DFT results

Compound, Symmetry, Method, Net moment [μB/atom]
tetravanadium heptoxide, No. 2, r2SCAN+U+rVV10, 0.55
ScRh3Ga2, No. 65, r²SCAN, 0.00
In8Al23BP32, No. 111, r2SCANh, 0.00
Ca3Pt8Hg, No. 160, r2SCAN+rVV10, 0.00